DFT results

N diffusion along the coincidence interface of Mo(110) with bcc Ta(110), commensurate 9:8 supercell, rotated 19.5°, with Ta strained 1.1%/1.1% by RPBE (remark: the same calculation in r2SCAN missed its lab check; an idealized interface; metastable, as the host can rebuild around the defect; the defect probably lies lower away from the interface; an atom of the conductor has entered the other material) → energy of the interstitial N above the most stable state of N there 0.00 eV